triclinic AcAlLi₂SSe₂Te (space group P1) was studied in PBEsol, where its longitudinal speed of sound in a polycrystal equals 3.834 km/s, its transverse speed of sound in a polycrystal equals 2.109 km/s and its elastic Debye temperature equals 244.1 K.

cubic LiPRhY (space group F4̄3m) was studied in PET-MAD-S 1.6 (machine-learned potential), where its longitudinal speed of sound in a polycrystal equals 4.757 km/s, its transverse speed of sound in a polycrystal equals 1.249 km/s and its elastic Debye temperature equals 168.7 K.

cubic Co₄MnSc (space group F4̄3m) was studied in SevenNet-0 (machine-learned potential), where its longitudinal speed of sound in a polycrystal equals 5.387 km/s, its transverse speed of sound in a polycrystal equals 2.466 km/s and its elastic Debye temperature equals 353.0 K.

Within MACE-MPA-0 (machine-learned potential), ZrTaMo2 (space group Fm-3m) is found to have a longitudinal speed of sound in a polycrystal of 4.916 km/s, a transverse speed of sound in a polycrystal of 1.812 km/s and an elastic Debye temperature of 234.4 K.

Within PBEsol, Ge2Nb4GaSiSb4 (space group I-42m) is found to have a longitudinal speed of sound in a polycrystal of 5.782 km/s, a transverse speed of sound in a polycrystal of 3.512 km/s and an elastic Debye temperature of 437.2 K.

monoclinic Cs₂I₅In₂K (space group C2/m) was studied in r2SCAN, where its longitudinal speed of sound in a polycrystal equals 2.080 km/s, its transverse speed of sound in a polycrystal equals 1.084 km/s and its elastic Debye temperature equals 98.55 K.

orthorhombic Al₃As₂P (space group Imm2) was studied in PBEsol, where its longitudinal speed of sound in a polycrystal equals 6.349 km/s, its transverse speed of sound in a polycrystal equals 3.551 km/s and its elastic Debye temperature equals 419.2 K.

Within PBEsol, orthorhombic ordered Mg₀.₅Cd₀.₅Se₀.₂₅S₀.₇₅ (space group Imm2) is found to have a longitudinal speed of sound in a polycrystal of 5.267 km/s, a transverse speed of sound in a polycrystal of 2.952 km/s and an elastic Debye temperature of 364.3 K.

Within PBEsol, orthorhombic MoSiTi (space group Fmmm) is found to have a longitudinal speed of sound in a polycrystal of 7.405 km/s, a transverse speed of sound in a polycrystal of 4.238 km/s and an elastic Debye temperature of 574.2 K.

Within PET-OMAD-S (machine-learned potential), CsCl-type AlRh is found to have a longitudinal speed of sound in a polycrystal of 6.257 km/s, a transverse speed of sound in a polycrystal of 3.469 km/s and an elastic Debye temperature of 488.1 K.

cubic NbRuTaW (space group F4̄3m) was studied in PET-OMAD-S (machine-learned potential), where its longitudinal speed of sound in a polycrystal equals 5.066 km/s, its transverse speed of sound in a polycrystal equals 2.617 km/s and its elastic Debye temperature equals 347.2 K.

Within PBEsol, orthorhombic CoIn₃Ni₂ (space group Cmmm) is found to have a longitudinal speed of sound in a polycrystal of 4.853 km/s, a transverse speed of sound in a polycrystal of 2.641 km/s and an elastic Debye temperature of 343.0 K.

Within PBEsol, orthorhombic ordered Ga₀.₅Al₀.₅BAs₂ (space group Amm2) is found to have a longitudinal speed of sound in a polycrystal of 6.134 km/s, a transverse speed of sound in a polycrystal of 3.640 km/s and an elastic Debye temperature of 458.5 K.

tetragonal ordered LuSi₀.₂₅Ge₀.₇₅S (space group I4̄2m) was studied in PBEsol, where its longitudinal speed of sound in a polycrystal equals 4.719 km/s, its transverse speed of sound in a polycrystal equals 2.792 km/s and its elastic Debye temperature equals 346.1 K.

orthorhombic ordered In₀.₈Ga₀.₂As₀.₈P₀.₂ (space group Imm2) was studied in PBEsol, where its longitudinal speed of sound in a polycrystal equals 4.290 km/s, its transverse speed of sound in a polycrystal equals 2.354 km/s and its elastic Debye temperature equals 262.3 K.

cubic ordered Sr₀.₅Ca₀.₅Ag (space group Fm3̄m) was studied in PET-MAD-S 1.6 (machine-learned potential), where its longitudinal speed of sound in a polycrystal equals 3.383 km/s, its transverse speed of sound in a polycrystal equals 1.733 km/s and its elastic Debye temperature equals 192.3 K.